Calculated properties

ZrTaAlC(10$\bar{1}$0) surface in P6$_3$mc, 10.9 Å thick / DFT-HSE06 / theoretical bandgap: 0.00 eV
Ti7WO16 in P1 / DFT-HSE06 / theoretical bandgap: 0.73 eV
Ba$_2$ScO$_4$(001) surface in I4/mmm, 13.2 Å thick / OFR2 / theoretical bandgap: 0.00 eV
SrPd$_4$Si$_2$ in P4$_2$/mnm / DFT-PBEsol / theoretical bandgap: 0.00 eV